Computed values

With r2SCAN+rVV10, we obtain for monoclinic C16H12ClNO2S (Cc, #9) a mean Bader charge (C) of 0.15 e, a mean Bader charge (H) of 0.11 e, a mean Bader charge (O) of -1.17 e, a mean Bader charge (N) of -1.29 e, a mean Bader charge (S) of 0.20 e and a mean Bader charge (Cl) of -0.23 e.
With r²SCAN, we obtain for orthorhombic FeGeAsO (Pmc21, #26) a mean Bader charge (Fe) of 1.02 e, a mean Bader charge (Ge) of 0.91 e, a mean Bader charge (As) of -0.68 e and a mean Bader charge (O) of -1.25 e.
With r²SCAN, we obtain for orthorhombic PtSnS (Pca21, #29) a mean Bader charge (Pt) of -0.46 e, a mean Bader charge (Sn) of 1.07 e and a mean Bader charge (S) of -0.61 e.
Calculations on monoclinic SrMg3In2 (C2/m, #12) with r²SCAN yield a mean Bader charge (Sr) of 1.38 e, a mean Bader charge (Mg) of 1.23 e and a mean Bader charge (In) of -2.53 e.
Calculations on LaRhSn (C2/m) with r²SCAN yield a mean Bader charge (La) of 1.42 e, a mean Bader charge (Rh) of -1.11 e and a mean Bader charge (Sn) of -0.31 e.
Calculations on tetragonal ScIr2Zn (P4/mmm, #123) with r²SCAN yield a mean Bader charge (Sc) of 1.61 e, a mean Bader charge (Ir) of -1.00 e and a mean Bader charge (Zn) of 0.39 e.
With r²SCAN, we obtain for orthorhombic Sc6IrGa2 (Immm, #71) a mean Bader charge (Sc) of 1.18 e, a mean Bader charge (Ir) of -3.47 e and a mean Bader charge (Ga) of -1.79 e.
Calculations on monoclinic Bi2InS4F (C2/m, #12) with r²SCAN yield a mean Bader charge (Bi) of 1.48 e, a mean Bader charge (In) of 1.44 e, a mean Bader charge (S) of -0.89 e and a mean Bader charge (F) of -0.82 e.
Calculations on hexagonal WSi2 (P6222) with r²SCAN yield a mean Bader charge (W) of 0.13 e and a mean Bader charge (Si) of -0.06 e.
With r²SCAN, we obtain for tetragonal Pt12ZnIn3 (P4/mmm, #123) a mean Bader charge (Pt) of -0.36 e, a mean Bader charge (Zn) of 0.81 e and a mean Bader charge (In) of 1.15 e.
With r²SCAN, we obtain for KAl9O14 (P21/c) a mean Bader charge (K) of 0.86 e, a mean Bader charge (Al) of 2.58 e and a mean Bader charge (O) of -1.72 e.
Calculations on triclinic NbPd4Cu2 (P1, #1) with r²SCAN yield a mean Bader charge (Nb) of 1.45 e, a mean Bader charge (Pd) of -0.39 e and a mean Bader charge (Cu) of 0.06 e.
With r²SCAN, we obtain for orthorhombic FeCu (Cmme, #67) a mean Bader charge (Fe) of 0.13 e and a mean Bader charge (Cu) of -0.13 e.
Calculations on La3Zn4Al4 (Immm) with r²SCAN yield a mean Bader charge (La) of 1.39 e, a mean Bader charge (Zn) of -1.33 e and a mean Bader charge (Al) of 0.28 e.
With r2SCAN+rVV10, we obtain for monoclinic ZnIn2Cl2F2 (C2/m, #12) a mean Bader charge (Zn) of 1.32 e, a mean Bader charge (In) of 0.85 e, a mean Bader charge (Cl) of -0.69 e and a mean Bader charge (F) of -0.82 e.
With r²SCAN, we obtain for monoclinic Ba8IrAg2Au (P2/m, #10) a mean Bader charge (Ba) of 0.89 e, a mean Bader charge (Ir) of -2.23 e, a mean Bader charge (Ag) of -1.59 e and a mean Bader charge (Au) of -1.74 e.
Calculations on inverse trirutile Cr2MoO6 with r2SCAN+U yield a mean Bader charge (Cr) of 1.93 e, a mean Bader charge (Mo) of 2.94 e and a mean Bader charge (O) of -1.13 e.
Calculations on monoclinic Tl3AgNp2S6 (C2/m, #12) with r2SCAN+rVV10 yield a mean Bader charge (Tl) of 0.60 e, a mean Bader charge (Ag) of 0.49 e, a mean Bader charge (Np) of 2.02 e and a mean Bader charge (S) of -1.06 e.
With r²SCAN, we obtain for orthorhombic YBi3V4O16 (C222, #21) a mean Bader charge (Y) of 2.33 e, a mean Bader charge (Bi) of 2.16 e, a mean Bader charge (V) of 2.26 e and a mean Bader charge (O) of -1.11 e.
With r²SCAN, we obtain for trigonal Ti2MnCo3 (P-3m1, #164) a mean Bader charge (Ti) of 1.36 e, a mean Bader charge (Mn) of 0.30 e and a mean Bader charge (Co) of -1.01 e.
With r²SCAN, we obtain for La2Cu5Zn (Cmcm) a mean Bader charge (La) of 1.42 e, a mean Bader charge (Cu) of -0.45 e and a mean Bader charge (Zn) of -0.61 e.
With r2SCAN+rVV10, we obtain for PbIn2I8 (C2/m) a mean Bader charge (Pb) of 1.01 e, a mean Bader charge (In) of 1.15 e and a mean Bader charge (I) of -0.41 e.
With r²SCAN, we obtain for orthorhombic Ti3V3Au2 (Pmm2, #25) a mean Bader charge (Ti) of 1.02 e, a mean Bader charge (V) of 0.49 e and a mean Bader charge (Au) of -2.26 e.
With r2SCAN+rVV10, we obtain for Rb6VP4 (P63mc) a mean Bader charge (Rb) of 0.74 e, a mean Bader charge (V) of 1.29 e and a mean Bader charge (P) of -1.43 e.